{"formula": "trigonal LiInSnF₆", "sg": "No. 163", "xc": "DFT-r2SCAN", "mean Bader charge on lithium atoms [e]": 0.92, "mean Bader charge on indium atoms [e]": 2.18, "mean Bader charge on tin atoms [e]": 1.72, "mean Bader charge on fluorine atoms [e]": -0.80}
{"formula": "rhombohedral PdCu", "sg": "No. 166", "xc": "DFT-r2SCAN", "mean Bader charge on palladium atoms [e]": -0.21, "mean Bader charge on copper atoms [e]": 0.21}
{"formula": "rhombohedral Sc₄CuGa₃", "sg": "No. 166", "xc": "DFT-r2SCAN", "mean Bader charge on scandium atoms [e]": 1.43, "mean Bader charge on copper atoms [e]": -1.25, "mean Bader charge on gallium atoms [e]": -1.49}
{"formula": "monoclinic Rb₂CdZn₂S₄", "sg": "No. 12", "xc": "r2SCAN+rVV10", "mean Bader charge on rubidium atoms [e]": 0.81, "mean Bader charge on cadmium atoms [e]": 0.97, "mean Bader charge on zinc atoms [e]": 0.92, "mean Bader charge on sulfur atoms [e]": -1.11}
{"formula": "BaAg3Te3", "sg": "P63/m", "xc": "r2SCAN+rVV10", "mean Bader charge on silver atoms [e]": 0.02, "mean Bader charge on barium atoms [e]": 1.37, "mean Bader charge on tellurium atoms [e]": -0.48}
{"formula": "monoclinic Hf₂ZrNi₂Pd₂Sb₄", "sg": "No. 6", "xc": "DFT-r2SCAN", "mean Bader charge on hafnium atoms [e]": 1.59, "mean Bader charge on zirconium atoms [e]": 1.52, "mean Bader charge on nickel atoms [e]": -0.45, "mean Bader charge on palladium atoms [e]": -0.70, "mean Bader charge on antimony atoms [e]": -0.60}
{"formula": "hexagonal Ti₃Ni₂In₃", "sg": "No. 189", "xc": "DFT-r2SCAN", "mean Bader charge on titanium atoms [e]": 1.23, "mean Bader charge on nickel atoms [e]": -1.18, "mean Bader charge on indium atoms [e]": -0.45}
{"formula": "trigonal LiSnSbCl₆", "sg": "No. 149", "xc": "r2SCAN+rVV10", "mean Bader charge on lithium atoms [e]": 0.91, "mean Bader charge on tin atoms [e]": 1.39, "mean Bader charge on antimony atoms [e]": 1.71, "mean Bader charge on chlorine atoms [e]": -0.67}